## tetragonal Ru2Sc3Mg (110) (No. 123), 4.5 Å thick film
HISS results
work function: 3.72 eV

## EuMg2, (10-10) film, ≈11-Å-thick layer
HSE06 results
work function: 2.96 eV